| Crystal | Symmetry | Theory | Result |
|---|---|---|---|
| ScPa₂B₆C₃ | P6/mmm, #191 | r²SCAN | unscreened Drude ħω_p 3.46 eV; smallest eigenvalue of the unscreened plasma frequency tensor 3.21 eV; lowest plasmon frequency 7.99 eV; fraction of incident sunlight absorbed by an opaque specimen 50 %; luminous transmittance of a 10 nm thick film 31 %; width of the hyperbolic frequency range 0.00 eV |
| NaCl-type indium phosphide | - | r²SCAN | ratio of absorption cross-section to particle volume for a small sphere suspended in water at wavelengths of 400 to 700 nm 5.1 μm²/μm³; ratio of absorption cross-section to particle volume for a small sphere suspended in water at wavelengths of 700 to 1350 nm 12 μm²/μm³ |
| Ga₂Ir₂Ca | P4/nmm, #129 | r²SCAN | 450 nm reflectance 58 %; 550 nm reflectance 59 %; 633 nm reflectance 58 %; 650 nm reflectance 58 % |
| CuTeCl₆ | C2, #5 | r2SCAN+rVV10 | volume per atom 27.0 Å^3/atom |
| Pd4SbP | Cmc21 | r²SCAN | mean Bader atomic volume of palladium 16.2 Å^3; mean Bader atomic volume of antimony 19.7 Å^3; mean Bader atomic volume of phosphorus 13.0 Å^3 |
| C₈H₆F₃IO₆S | P-1, #2 | r2SCAN+rVV10 | magnitude of the I quadrupole coupling constant 2315 MHz; highest zero-field quadrupole resonance frequency of the I nuclei 644 MHz |
| CuKF₆ | C2/m, #12 | r²SCAN | effective electron mass at 3° to the a* axis 2.4 m_0; electron effective mass along [010] 2.5 m_0; electron effective mass in a direction tilted 3 degrees from the c axis 4.5 m_0 |
| InRhHf₂ | P4/mmm, #123 | r²SCAN | ratio of absorption cross-section to particle volume for a small sphere suspended in water at wavelengths of 400 to 700 nm 13 μm²/μm³; ratio of absorption cross-section to particle volume for a small sphere suspended in water at wavelengths of 700 to 1350 nm 5.4 μm²/μm³ |